First-principles data

cubic TaRuFeAl (space group F-43m, no. 216), neutral antisite aluminum on the iron sublattice, 32-atom supercell, elemental reference states
functional: PET-OMat-S (machine-learned potential)
energy of formation: 1.12 eV

triclinic KCu2BiCl6 (space group P-1, no. 2), neutral vacant copper site, 30-atom supercell, elemental reference states
functional: PBEsol
remark: doubtful: it relaxed to a cell whose proportions differ from the given one's by over 8%
energy of formation: 0.21 eV

Ga2Te2BrI (space group Cm), neutral Br vacancy, 36-atom cell, from the pure elements
functional: r²SCAN+D3(BJ)
energy of formation: 2.67 eV

cubic ordered Zr0.5Ti0.5Zn2 (space group F-43m, no. 216), neutral antisite titanium on the zirconium sublattice, 24-atom supercell, elemental reference states
functional: HSE06
remark: doubtful: it includes the strain energy of another functional's geometry
energy of formation: 0.34 eV

trigonal In5Ga3Te2Se6 (space group P3m1, no. 156), neutral antisite indium on the selenium sublattice (site 5 of 6), 48-atom supercell, elemental reference states
functional: r²SCAN+D3(BJ)
energy of formation: 2.47 eV

rhombohedral Mn3GaVSe8 (space group R3m, no. 160), neutral vacant selenium site (next to 1 Ga, 2 Mn and 1 V), 26-atom supercell, elemental reference states
functional: r²SCAN
remark: doubtful
energy of formation: 1.92 eV

Sc4SnN2S (space group P-6m2), neutral N-on-S antisite, 32-atom cell, from the pure elements
functional: r²SCAN
energy of formation: 1.52 eV

Y2Ir3PdGa4 (space group P-4m2), neutral Pd-on-Ir antisite (4-fold site), 30-atom cell, from the pure elements
functional: r²SCAN
energy of formation: -0.15 eV

monoclinic La6GeBi2Te3 (space group C2/m, no. 12), neutral interstitial lanthanum, 36-atom supercell, elemental reference states
functional: rev-vdW-DF2
remark: doubtful: it includes the strain energy of another functional's geometry
energy of formation: 3.26 eV

cubic Ce4Rh12Si (space group Im-3m, no. 229), neutral vacant rhodium site (12-fold site), 34-atom supercell, elemental reference states
functional: N12
remark: doubtful: it includes the strain energy of another functional's geometry
energy of formation: 1.66 eV

monoclinic In6NPAs4 (space group Pm, no. 6), neutral vacant indium site (site 1 of 6), 24-atom supercell, elemental reference states
functional: SOGGA11
remark: doubtful: it includes the strain energy of another functional's geometry
energy of formation: 3.20 eV

trigonal Ta4V2C3 (space group P3m1, no. 156), neutral vacant tantalum site (site 2 of 4), 36-atom supercell, elemental reference states
functional: PBEsol
energy of formation: 5.10 eV

orthorhombic MnFeAl2 (space group Cmcm, no. 63), neutral antisite aluminum on the iron sublattice, 32-atom supercell, elemental reference states
functional: r²SCAN
remark: doubtful
energy of formation: 0.07 eV

rhombohedral V3Fe3Al2 (space group R3m, no. 160), neutral vacant iron site (site 3 of 3), 32-atom supercell, elemental reference states
functional: r²SCAN+rVV10
remark: doubtful: it includes the strain energy of another functional's geometry
energy of formation: 2.58 eV

orthorhombic Ta4NbWP6 (space group Imm2, no. 44), neutral antisite niobium on the tantalum sublattice (site 2 of 4), 36-atom supercell, elemental reference states
functional: HSE06
remark: doubtful: it includes the strain energy of another functional's geometry
energy of formation: -0.18 eV

monoclinic GeSi3C3Sn (space group Pm, no. 6), neutral antisite tin on the germanium sublattice, 32-atom supercell, elemental reference states
functional: MS2
remark: doubtful: it includes the strain energy of another functional's geometry
energy of formation: 1.99 eV

monoclinic Li3AlGa2O6 (space group C2/m, no. 12), neutral vacant lithium site (site 2 of 2), 36-atom supercell, elemental reference states
functional: HSE06
remark: doubtful: it includes the strain energy of another functional's geometry
energy of formation: 5.83 eV

CuHf2Bi3 (space group P-4m2), neutral Bi vacancy (5-fold site), 24-atom cell, from the pure elements
functional: r²SCAN+SOC
remark: doubtful: it includes the strain energy of another functional's geometry
energy of formation: 2.21 eV

tetragonal Mg2HfPd9 (space group P4/mmm, no. 123), neutral antisite palladium on the magnesium sublattice, 48-atom supercell, elemental reference states
functional: PBEsol
energy of formation: 1.71 eV

trigonal HfZrTa2Te8 (space group P-3m1, no. 164), neutral interstitial tellurium, 36-atom supercell, elemental reference states
functional: vdW-DF
remark: doubtful: it includes the strain energy of another functional's geometry
energy of formation: 3.05 eV

hexagonal BaPd6Si4 (space group P-6m2, no. 187), neutral antisite silicon on the palladium sublattice (11-fold site), 33-atom supercell, elemental reference states
functional: HSE06
remark: doubtful: it includes the strain energy of another functional's geometry
energy of formation: 2.50 eV

Ti4TaNb3C8 (space group C2/m), neutral Ti vacancy (site 1 of 2), 48-atom cell, from the pure elements
functional: r²SCAN+D3(BJ)-ATM
energy of formation: 6.80 eV

orthorhombic In2Ga3Al2Sb7 (space group Imm2, no. 44), neutral vacant gallium site (site 1 of 3), 28-atom supercell, elemental reference states
functional: r²SCAN
remark: doubtful
energy of formation: 2.45 eV

trigonal NbW4Mo (space group P3m1, no. 156), neutral vacant tungsten site (next to 8 W), 36-atom supercell, elemental reference states
functional: PET-OMat-S (machine-learned potential)
energy of formation: 4.18 eV